Simulation summary

Si(100)-(2×1) with two Cl atoms per dimer, one at each end, F atom (bonded to Si of the surface; 1.4 Å below the adsorbate-free surface's top heavy atom) of reacted XeF2 (split into Xe (with no bond to the surface) and 2 × F (on Si)), coverage 0.85 per nm²
functional: r2SCAN on r2SCAN+rVV10 geometries
remark: other products may be lower
initial-state Bader charge of F (no core hole): -0.88 e
Bader charge of F with the core hole (hole charge included): -0.09 e
increase in the adsorbate's Bader electron population with the core hole (an overestimate of the charge transfer): 0.19

(111) face of TiN with a full O adlayer, one-third H-capped, occupying the positions of the missing next N layer, F atom (bonded to Ti of the surface; one of 2 alike) of reacted SF6 (split into F4S (with no bond to the surface) and 2 × F (on Ti)), coverage 1.08 per nm²
functional: r2SCAN on r2SCAN+rVV10 geometries
remark: an idealized termination; other products may be lower
initial-state Bader charge of F (no core hole): -0.66 e
Bader charge of F with the core hole (hole charge included): 0.01 e
increase in the adsorbate's Bader electron population with the core hole (an overestimate of the charge transfer): 0.45

SiO2(101) (α-cristobalite, single SiOH: 4.9 nm⁻²), F atom (bonded to Si of the surface) of reacted ClF3 (split into ClF2HO (with OH from the slab, with no bond to the surface) and F (on Si)), coverage 0.61 per nm²
functional: r2SCAN on r2SCAN+rVV10 geometries
remark: other products may be lower
initial-state Bader charge of F (no core hole): -0.85 e
Bader charge of F with the core hole (hole charge included): -0.02 e
increase in the adsorbate's Bader electron population with the core hole (an overestimate of the charge transfer): 0.14

CoSi (P213), F trapped at a vacancy of Co, F next to 1 Si
functional: r2SCAN
QTAIM atomic charge q(F): -0.96 e
volume of the F atom's Bader basin: 8.8 Å3

CaF2 (Fm-3m), interstitial H, charge -1
functional: r2SCAN
mean Bader charge on 8 F atoms at 2.5 Å from the defect centre: -0.85 e
mean Bader charge on 6 Ca atoms at 2.6 Å from the defect centre: 1.68 e
F Bader charge (one atom, 4.5 Å from the defect center): -0.85 e
Ca Bader charge (one atom, 4.7 Å from the defect center): 1.68 e

a-Al2O3 with F coverage of 7.2 nm⁻², surface F atom (bonded to 2 Al; 0.2 Å above the adsorbate-free surface's top heavy atom) beside reacted BCl3 (split into BCl2 (on O) and Cl (on Al)), coverage 0.90 per nm²
functional: r2SCAN on r2SCAN+rVV10 geometries
remark: one small patch, and a learned potential made the glass; the surface is metastable, as it has a lower form; other products may be lower
initial-state Bader charge of F (no core hole): -0.87 e
Bader charge of F with the core hole (hole charge included): -0.03 e

clean Mo(110), F atom (in F5W; bonded to W) of the adsorbed product of the step WF6 → WF5* + F*, coverage 0.89 per nm²
functional: r2SCAN on r2SCAN+rVV10 geometries
remark: the product may have lower forms; a charge-transfer final state, so the main line may lie higher
Bader charge of F with the core hole (hole charge included): 0.02 e
increase in the adsorbate's Bader electron population with the core hole (an overestimate of the charge transfer): 0.87

amorphous InGaZnO4 with 6.9 OH per nm², F atom (in F5W; bonded to W, and to Ga of the surface) of the adsorbed product of the step O-H* + WF6 → O-WF5* + HF, coverage 0.86 per nm²
functional: r2SCAN on r2SCAN+rVV10 geometries
remark: one small patch, and a learned potential made the glass; the surface is metastable, as it has a lower form; the product may have lower forms
initial-state Bader charge of F (no core hole): -0.70 e
Bader charge of F with the core hole (hole charge included): 0.00 e
increase in the adsorbate's Bader electron population with the core hole (an overestimate of the charge transfer): 0.22